Hf2ZrTi3Sn3 [Amm2] | BLYP (remark: doubtful: it includes the strain energy of another functional's geometry) | formation enthalpy -0.18 eV/atom
tetragonal Hf2MnRh (110) surface [P4/mmm, no. 123], film 4.5 angstroms in thickness | optB88-vdW (remark: doubtful: it includes the strain energy of another functional's geometry) | surface energy 2.23 J/m^2
monoclinic Ba2EuCu6Al3 [C2/m, no. 12] | PBEsol | cell volume per atom 21.2 Å^3/atom
monoclinic In3Ga2Al3As8 [Cm, no. 8], Sn_Al (site 1 of 3), site fraction 1/9 | HSE06 (remark: doubtful: it includes the strain energy of another functional's geometry) | ΔE_sub 2.11 eV